First-principles data

Ba₃SrNb₂O₉ (P3̄m1), point defect C_O (6-fold site), 1 of 18 replaced
functional: DFT-PBEsol
total spin magnetic moment of the cell: 2 μB
maximum local spin moment: 1.140 μB

La3NPSb (P21/m), Ce substituting for La (16-fold site), 1 in 12
functional: DFT-HSE06
remark: doubtful: the result may owe much to the strain of another method's geometry
total spin magnetic moment of the cell: 0.233 μB
maximum local spin moment: 0.025 μB

alpha-silicon nitride, point defect Na_Si (site 2 of 2), 1 of 24 replaced
functional: r2SCAN+rVV10
remark: doubtful: the cell isn't fully relaxed
total spin magnetic moment of the cell: 3 μB
maximum local spin moment: 0.515 μB

beta-TaNO (P21/c), Cu substituting for Ta, 1 in 8
functional: DFT-r2SCAN
total spin magnetic moment of the cell: 2 μB
maximum local spin moment: 0.601 μB